Simulation summary

1. bare monoclinic HfO2(-111), surface Hf atom (bonded to 6 O, and to As of the adsorbate; 1.1 Å below the adsorbate-free surface's top heavy atom) beside intact adsorbed AsH3, coverage 0.76 per nm²: PBEsol ΔSCF on r2SCAN+rVV10 geometries (remark: its lab check passed, but had no case like this; its calibration, in a metal, may not carry over; less sure for a transition metal in a compound) Hf 4f7/2 core-level binding energy (CLBE, from the surface's pre-adsorption vacuum level, aligned to one measured peak) 21.42 eV